Computed values

[r2SCAN with HSE06 band edges] ferroelectric orthorhombic HfO2, point defect Ta_Hf (remark: spin-orbit coupling matters here, and is left out; less sure for a partly filled d or f shell; an unsure finite-size correction; the host's gap may be too narrow; this method missed its lab check): E(5−/3−) - E_VBM = 5.51 eV, E_CBM - E(5−/3−) = 0.57 eV
[scalar-relativistic ωB97M-V] pair of neutral Al and Si atoms in vacuum, pair energy minus the sum of the isolated-atom energies, lowest state found (remark: not checked against measurements): pair potential V(r) at r = 1.5 Å = 7.409 eV, pair potential V(r) at r = 1.6 Å = 4.332 eV, pair potential V(r) at r = 1.8 Å = 0.648 eV, pair potential V(r) at r = 2 Å = -1.328 eV, pair potential V(r) at r = 2.2 Å = -2.220 eV